We ran DFT-r2SCAN on Ag4CuInSn2 in Pm (-1% biaxial strain in the (010) plane) and found that its density of states within about 0.2 eV of the Fermi level is 0.286 states/eV per atom and its mean in-plane stress, positive in tension is -0.883 GPa.
We ran DFT-r2SCAN on In5GaAs6 in Cm (remark: doubtful: the gap is so narrow that the bands may be crossed or inverted) and found that its computed smallest direct gap is 0.064 eV.
When Mg2CdZnO4 in P3m1 is calculated with DFT-PBEsol, the elastic constant C13 is 92.33 GPa, the elastic constant C33 is 188.0 GPa and the elastic constant C44 is 29.97 GPa.
We ran PET-MAD-S 1.6 (machine-learned potential) on Mg2Hg2Se3Te in Cm and found that its lowest optical phonon at the zone centre (negative if imaginary) is 22.07 cm⁻¹.
We ran DFT-PBEsol on a two-dimensional structure of VAsBr (remark: doubtful) and found that its work function is 4.67 eV.
When TiCu in P4/nmm (-4.5% biaxial strain in the (001) plane) is calculated with DFT (LDA), the density of states within about 0.2 eV of the Fermi level is 0.552 states/eV per atom, the mean Fermi velocity is 4.411 10⁵ m/s, the energy relative to the unstrained cell is 29.42 meV/atom and the mean in-plane stress, positive in tension is -6.839 GPa.
When Li2TaAsO6 in R3 is calculated with DFT-r2SCAN (remark: doubtful: it includes the strain energy of another functional's geometry), the energy of formation is -2.29 eV/atom.
When InGaSe2 in I222 is calculated with PET-OMAD-S (machine-learned potential), the energy of formation is -0.41 eV/atom.